Simulation summary

1. amorphous HfO2 with 6.7 OH per 100 Å² of surface, (cyclopentadienyl)trimethoxohafnium adsorbed on a full inhibitor layer of aniline (bound by aniline + OH* → C6H6N* + H2O; 4.2 per nm²), 1.19 nm² cell, gas at 10 Pa: transition-state theory on optB88-vdW//r²SCAN+rVV10 (remark: not checked against measurements; one patch of a glass that a learned potential made; with estimated vibrations) common logarithm of the fraction of sites occupied by the intact molecule at equilibrium at 250 °C, disregarding reactions -7.2
2. methylated amorphous SiO2 (a model of SiOCH), with 2.8 Si-CH3 and 1.4 OH per nm², dimethylamine adsorbed on a full inhibitor layer of (dimethylamino)trimethylsilane (bound by SiMe3(NMe2) + H* → SiC3H9* + C2H7N; 0.7 per nm²), 1.45 nm² cell, gas at 10 Pa: transition-state theory on r²SCAN+rVV10 (remark: this method missed its lab check on layers' densities and losses; one patch of a glass that a learned potential made; the slab may have a lower form) common logarithm of the fraction of sites occupied by the intact molecule at equilibrium at 250 °C, disregarding reactions -8.7
3. pristine Ru(10-10), reaction [C6H5N]H* + Hf(NMe2)4 → [C6H5N]Hf(NMe2)3* + HNMe2 (Hf(NMe2)4 = tetrakis(dimethylamido)hafnium) at a full inhibitor layer of aniline (bound by aniline → C6H6N* + ½ H2; 3.3 per nm²), 0.92 nm² cell, gas at 10 Pa: transition-state theory on r²SCAN+rVV10 (remark: not checked against measurements; r2SCAN+rVV10's magnetism here may be an artefact; with estimated vibrations) log10 of the rate constant of the reverse reaction in s⁻¹ at 250 °C 6.8, lg of the reactive collision probability at the surface at 250 °C -16.0
4. pristine Cu(111), reaction [C6H5N]H* + Cu(hfac)2 → [C6H5N]Cu(hfac)* + Hhfac (Cu(hfac)2 = bis(hexafluoroacetylacetonato)copper) at a full inhibitor layer of aniline (bound by aniline → C6H6N* + ½ H2; 5.4 per nm²), 1.48 nm² cell, gas at 10 Pa: transition-state theory on r²SCAN+rVV10 (remark: not checked against measurements; a lower path may exist; crowded by its periodic images; from a constrained structure, not a true saddle; with estimated vibrations) Arrhenius activation energy of the surface reaction starting from the adsorbed state at 250 °C 5.79 eV, log10 of the prefactor of the reaction from the adsorbed state in s⁻¹ at 250 °C 14.0, log10 of the forward rate constant from the adsorbed state (s⁻¹) at 250 °C -41.8
5. pristine W(110), reaction [C3H5O]* + MoCl5 → Cl* + [C3H5O]MoCl4 at a full inhibitor layer of acetone (bound by acetone → C3H5O* + ½ H2; 4.7 per nm²), 1.48 nm² cell, gas at 10 Pa: transition-state theory on rev-vdW-DF2//r²SCAN+rVV10 (remark: not checked against measurements; each molecule is taken to wait as the bound ion; from a constrained structure, not a true saddle; the top may be a constrained point on the way into the layer; with estimated vibrations) log10 of the rate constant of the reverse reaction in s⁻¹ at 400 °C 3.3, lg of the reactive collision probability at the surface at 400 °C -4.7
6. amorphous Ta2O5 at 4.7 OH·nm⁻² bearing the O-Mo(PhEt)(PhEt·H)* species left when Mo(PhEt)2 reacts with O-H* and the H goes onto one ethylbenzene ring, reaction Mo(PhEt)(PhEt·H)* + H2 → MoH(PhEt)(PhEt·H)* + H* (with that H on an atom that held the fragment), 1.27 nm² cell, gas at 10 Pa: transition-state theory on optB88-vdW//r²SCAN+rVV10 (remark: not checked against measurements; a higher saddle may lie on the way; a lower path may exist; includes a rearrangement of the surface; one patch of a glass that a learned potential made; the adsorbed and transition states count from slightly different forms of the surface; the precursor's own reaction is doubtful; the product can fall back, so it assumes a further step that takes 1 s; the reference surface isn't in its lowest form; the slab has a lower form; the surface rearranged as it relaxed; with estimated vibrations) log10 of the site-normalized net reaction rate in s⁻¹ at 150 °C, with competing channels neglected -21.4, log10 of the site-normalized net reaction rate in s⁻¹ at 250 °C, with competing channels neglected -19.0, log10 of the site-normalized net reaction rate in s⁻¹ at 350 °C, with competing channels neglected -17.4, log10 of the site-normalized net reaction rate in s⁻¹ at 450 °C, with competing channels neglected -16.2
7. clean TiN(100), reaction [C6H13S]* + Mo(CO)6 → [C6H13S]Mo(CO)5* + CO at a full inhibitor layer of hexanethiol (bound by HexSH → C6H13S* + ½ H2; 5.6 per nm²), less one molecule per cell,, 1.78 nm² cell: r²SCAN+rVV10 (remark: not checked against measurements; other bonds change too) reaction energy before product desorption, relative to the separated reactants 1.90 eV, reaction energy from the separated reactants to the separated products 1.56 eV
8. amorphous Si3N4 with 4.3 NH2 and 4.3 NH per nm², reaction N-H* + Ru(EtCp)2 → N-Ru(EtCp)* + EtCpH (Ru(EtCp)2 = bis(ethylcyclopentadienyl)ruthenium) at a full inhibitor layer of 1,2-ethanedithiol (bound by ethanedithiol + NH2* → C2H5S2* + NH3; 3.4 per nm²), less one molecule per cell,, 1.16 nm² cell: HSE06-D3(BJ)//r²SCAN+rVV10 (remark: not checked against measurements; a lower path may exist; an unconfirmed saddle; its edge-sharing tetrahedra may be unusually reactive; one patch of a glass that a learned potential made; the reference layer relaxed to a lower form; the slab has a lower form) apparent barrier (transition state vs. separated reactants) 2.14 eV, barrier height measured from the adsorbed state 3.07 eV, ΔETS, inhibited minus uninhibited surface, each at its best site 0.46 eV